DFT results

La2Cu3Zn6 in P-62m, no. 189 was studied in r2SCAN meta-GGA, where its quadrupole coupling size (Cu) equals 26.0 MHz and its highest NQR line (Cu) equals 13.0 MHz.